With PET-OMat-S (machine-learned potential), we obtain for cubic potassium hexabromoplatinate(IV) (under +3.6% shear between [110] and [001]) an energy relative to the unstrained cell of -2.680 meV/atom and a shear stress of 0.116 GPa.
With PET-OMAD-S (machine-learned potential), we obtain for ScInGaAlO6 [R3] (biaxially strained by +3% in the (0001) plane) an energy relative to the unstrained cell of 23.22 meV/atom and a mean in-plane stress, positive in tension of 11.60 GPa.
With MACE-MPA-0 (machine-learned potential), we obtain for Sn2GeSiO8 [Cmm2] (+3% biaxial strain in the (010) plane) an energy relative to the unstrained cell of 28.77 meV/atom and a mean in-plane stress, positive in tension of 13.49 GPa.
Calculations on tantalum vanadium nitride (Ta4VN5) [P-6m2] (biaxially strained by +0.8% in the (0001) plane) with MACE-MPA-0 (machine-learned potential) yield an energy relative to the unstrained cell of 2.984 meV/atom and a mean in-plane stress, positive in tension of 5.669 GPa.
Calculations on an ultrathin sheet of BN (boron nitride) (uniaxially strained by +2.4% along a shortest lattice vector, transverse dimensions unchanged) with LDA yield an energy relative to the unstrained cell of 13.15 meV/atom and a uniaxial stress, positive in tension of 6.798 N/m.
With PET-OMat-S (machine-learned potential), we obtain for HgZn7SeTe7 [Pm] ([001] axis strained uniaxially by +1%) an energy relative to the unstrained cell of 0.683 meV/atom and a uniaxial stress, positive in tension of 0.738 GPa.
Calculations on niobium titanium oxide (NbTi3O8) [C2/m] (biaxially strained by +2.4% in the (001) plane) with PET-MAD-S 1.6 (machine-learned potential) yield an energy relative to the unstrained cell of 10.28 meV/atom and a mean in-plane stress, positive in tension of 6.582 GPa.
Calculations on zinc lead tin oxide (ZnPb2SnO5) [P3m1] (biaxially strained by -0.8% in the (0001) plane) with rev-vdW-DF2 yield an energy relative to the unstrained cell of 1.550 meV/atom and a mean in-plane stress, positive in tension of -1.830 GPa.
Calculations on CdZn3S2Te2 [Cmm2] (biaxially strained by -2% in the (010) plane) with PET-MAD-S 1.6 (machine-learned potential) yield an energy relative to the unstrained cell of 5.878 meV/atom and a mean in-plane stress, positive in tension of -1.863 GPa.
With rigid-ion Morse (force field), we obtain for SnSiO4 [Cmmm] (biaxially strained by +2% in the (001) plane) an energy relative to the unstrained cell of 11.77 meV/atom and a mean in-plane stress, positive in tension of 9.042 GPa.
Calculations on PbFCl-type zirconium oxysulfide (biaxially strained by -1.2% in the (110) plane) with MACE-MPA-0 (machine-learned potential) yield an energy relative to the unstrained cell of 4.018 meV/atom and a mean in-plane stress, positive in tension of -3.964 GPa.
Calculations on defect chalcopyrite zinc indium selenide (biaxially strained by +1% in the (001) plane) with PET-OMAD-S (machine-learned potential) yield an energy relative to the unstrained cell of 0.753 meV/atom and a mean in-plane stress, positive in tension of 0.454 GPa.
Calculations on CaCl2 (calcium chloride) [Fm-3m] ((001) in-plane biaxial strain of +3%, no out-of-plane cell relaxation) with PBEsol yield an energy relative to the unstrained cell of 14.16 meV/atom and a mean in-plane stress, positive in tension of 2.927 GPa.
Calculations on indium gallium phosphide (In3GaP4) [P3m1] ([1-100] axis strained uniaxially by +2%) with r2SCAN yield an energy relative to the unstrained cell of 3.042 meV/atom and a uniaxial stress, positive in tension of 2.012 GPa.
With MACE-MPA-0 (machine-learned potential), we obtain for lead tin selenide (Pb6SnSe7) [I4/mmm] ([001] axis strained uniaxially by +1%) an energy relative to the unstrained cell of 0.845 meV/atom and a uniaxial stress, positive in tension of 0.887 GPa.
With SevenNet-l3i5 (machine-learned potential), we obtain for hafnium nitride (Hf4N3) [I4/mmm] ((001) in-plane biaxial strain of +1%, no out-of-plane cell relaxation) an energy relative to the unstrained cell of 4.256 meV/atom and a mean in-plane stress, positive in tension of 5.001 GPa.
Calculations on BeLa3PS4 [P-43m] (+2.4% biaxial strain in the (111) plane) with PBEsol yield an energy relative to the unstrained cell of 10.32 meV/atom and a mean in-plane stress, positive in tension of 2.760 GPa.
Calculations on perovskite yttrium scandate ((001) in-plane biaxial strain of +4.5%, no out-of-plane cell relaxation) with MACE-MPA-0 (machine-learned potential) yield an energy relative to the unstrained cell of 52.86 meV/atom and a mean in-plane stress, positive in tension of 13.49 GPa.
Calculations on galena (PbS) [Fm-3m] (+2.4% shear strain between [001] and [110]) with optB86b-vdW yield an energy relative to the unstrained cell of 0.907 meV/atom and a shear stress of 0.462 GPa.
With r²SCAN+rVV10, we obtain for SeS2 (selenium disulfide) [C2] (biaxially strained by +2% in the (010) plane) an energy relative to the unstrained cell of 4.013 meV/atom and a mean in-plane stress, positive in tension of 1.255 GPa.
Calculations on ReO3-type aluminum fluoride ([001] axis strained uniaxially by +3%) with PBEsol yield an energy relative to the unstrained cell of 8.384 meV/atom and a uniaxial stress, positive in tension of 8.014 GPa.
With PBEsol+D3(BJ)-ATM, we obtain for WMoS2Se2 [P-6m2] (+1% biaxial strain in the (0001) plane, other dimensions held) an energy relative to the unstrained cell of 3.114 meV/atom and a mean in-plane stress, positive in tension of 2.767 GPa.
Calculations on tin silicide (SnSi) [F-43m] (biaxially strained by -1.5% in the (111) plane) with PBEsol yield an energy relative to the unstrained cell of 5.536 meV/atom and a mean in-plane stress, positive in tension of -2.240 GPa.
With MACE-MPA-0 (machine-learned potential), we obtain for calcite-type nickel carbonate (under +1.5% shear between [11-20] and [1-100]) an energy relative to the unstrained cell of 0.563 meV/atom and a shear stress of 1.312 GPa.